Boltzmann equation in r²SCAN run on CaAl2O4 in P21/m finished: fractional contribution of intermode tunnelling to κph at T = 300 K from the phonon Boltzmann equation in r2SCAN = 3.25 %, r2SCAN anisotropy ratio (max/min) of the lattice thermal conductivity κL at 300 K = 1.78, lattice thermal conductivity along the least conductive direction at 300 K (r2SCAN) = 12.15 W/m-K, mean relative phonon linewidth at 300 K (r2SCAN) = 1.1 %, average lattice thermal conductivity at 300 K from the Boltzmann transport equation with r2SCAN = 16.68 W/m-K
r2SCAN meta-GGA run on KAgZrTe3 in P21/m finished: heat of formation = -0.96 eV atom⁻¹
HSE06 hybrid DFT run on CdSnGeAsP in P1 finished: magnetic moment = 0.00 Bohr magnetons per atom
r²SCAN+U run on maricite-type AgMnVO4 (remark: without LO-TO splitting) finished: highest Γ-point phonon frequency = 866 cm-1
HSE06 hybrid DFT run on Y2TeS2 in Immm finished: calculated band-gap energy = 2.63 eV
r2SCAN meta-GGA run on Ca4Cu3Mn2O4S4 in Ibam finished: density ρ = 4.29 g/cm^3, energy relative to the most stable decomposition products = 42 meV/atom, cohesive energy of the solid = 4.81 eV atom⁻¹, D(EF) = 0.05 per eV per atom
r²SCAN+rVV10 run on BaCa2P2(10-11) surface in P-3m1 finished: surface energy σ = 0.61 J/m2
r²SCAN+rVV10 run on BaAl2Se2S2 in Cccm, (011) surface finished: ionisation energy = 6.30 eV
r²SCAN+rVV10 run on Sc5BSe4 in R-3m finished: density ρ = 4.76 g/cm^3, energy relative to the most stable decomposition products = 133 meV/atom, cohesive energy of the solid = 5.36 eV atom⁻¹, D(EF) = 0.52 per eV per atom
r²SCAN+rVV10 run on B2S2O9 in C2, (001) surface finished: ionisation energy = 9.92 eV
r2SCAN meta-GGA run on CaLaSn2(111) surface in Amm2 finished: surface energy σ = 0.63 J/m2
strained cells' stresses (r²SCAN) run on ordered CuGa0.5Al0.5TeS in C2 finished: longitudinal modulus used as AMSET input = 108 GPa
r²SCAN+rVV10 run on K5Hg2Te5 in C2/m, (311) surface finished: surface energy σ = 0.13 J/m2
r2SCAN meta-GGA run on CdInPS in Pmn21 finished: magnetic moment = 0.00 Bohr magnetons per atom
r2SCAN meta-GGA run on Tm2Au2Sn in P42/mnm finished: heat of formation = -0.94 eV atom⁻¹
r2SCAN meta-GGA run on VCo4Ga3 in I4/mmm (remark: the magnetic order is undecided) finished: magnetic moment = 0.00 Bohr magnetons per atom